Computed values

rev-vdW-DF2 gives Zn$_{2}$AsPSe$_{6}$ (P31m) a net spin moment of 0.00 Bohr magnetons per atom. r2SCAN gives CaCu$_{2}$ (P6/mmm) a net spin moment of 0.00 Bohr magnetons per atom. r2SCAN predicts that langasite-type La$_{3}$Ga$_{5}$SnO$_{14}$ has a net spin moment of 0.00 Bohr magnetons per atom. r2SCAN predicts that GdThRu6B4 (Pmmm) (remark: the magnetic order is undecided) has a net spin moment of 0.00 Bohr magnetons per atom.